Calculations on SiGe7 (P3m1, #156) with HSE06 yield a computed lowest direct band-gap energy E_dir of 0.539 eV. With Stillinger-Weber (force field), we obtain for HgZnS2 (P3m1, #156) (+3% biaxial strain in the (11-20) plane) a total energy per atom referenced to zero strain of 13.74 meV per atom and an average in-plane normal stress (+ tensile, − compressive) of 2.966 GPa. With r2SCAN, we obtain for WMoO6 (P4mm, #99) a mean atomic volume of 14.0 Å3/atom. Calculations on LuNi5 (P6/mmm) (+2.4% biaxial strain in the (11-20) plane) with r2SCAN yield a net magnetic moment μ of 0.30 μ_B/atom. Calculations on Cd4HgS5 (Imm2, #44) (+3% biaxial strain in the (001) plane) with PBEsol yield a CBM effective mass of 0.08 mₑ. With PBEsol, we obtain for TiV4Mo (F-43m, #216) (+1.6% uniaxial strain along [001]) a mean atomic volume of 14.1 Å3/atom. Calculations on TiW2ZrSi4 (Pmm2, #25) with SevenNet-l3i5 (machine-learned potential) yield a G_VRH of 46.00 GPa, a polycrystalline Young's modulus (Hill) of 123.6 GPa, a νH of 0.343, a longitudinal sound velocity vl (polycrystalline) of 4.885 km/s, a vt (polycrystal) of 2.386 km/s and a Debye temperature from elastic constants of 317.3 K. Calculations on a sheet of InSbSeTe2 with PBE+rVV10L (remark: doubtful) yield an E_vac − E_CBM of 4.36 eV. Calculations on MnPtO3 (R3c, #161) with PET-OMat-S (machine-learned potential) yield a bulk modulus B of 164 GPa. Calculations on Ge2Si (I4/mmm, #139) with rSCAN yield a density of states N(E) averaged over approximately EF ± 0.2 eV of 0.392 states/eV per atom and a Fermi velocity averaged over the Fermi surface of 11.57 10⁵ m/s. Calculations on MgSn5O6 (P4mm) with r2SCAN yield a CBM effective mass of 0.39 mₑ. Calculations on potassium tantalate (Cmcm, #63) with PBE yield a computed energy gap of 4.09 eV. As measured, KTaO3 (perovskite, Pm-3m) has a band gap of 3.5 eV (approximate). Calculations on γ-Zn3P2O8 (P21/c, #14) with HSE06 yield a computed lowest direct band-gap energy E_dir of 5.707 eV. Calculations on In4GaAl2P7 (R3m, #160) (-3% uniaxial strain along [11-20]) with SevenNet-0+D3(BJ) (machine-learned potential) yield a mean atomic volume of 22.8 Å3/atom. With r2SCAN, we obtain for anatase (titanium dioxide) (+1% biaxial strain in the (001) plane) a frequency of the lowest Γ-point optical mode (negative values denote imaginary frequencies) of 116.4 cm-1. Calculations on BiAsCr2O6 (R3, #146) with PET-OMat-S (machine-learned potential) yield a mean atomic volume of 12.6 Å3/atom.